Formula	System	Functional	Remark	log10 of the pseudo-first-order Eyring rate constant per bond in s⁻¹ at 80 °C and 1 mol/L preassociated etchant
aqueous Ge(OH)F2-OGe(OH)3 + HCl reaction (Ge–O cleavage, GeO2 cluster model)	3 further explicit waters, etchant at 1 mol/L, its parts already together, associative path	PBE0-D3(BJ)/SMD//B3LYP-D4	this method missed its lab check; the change with temperature is unreliable	8.2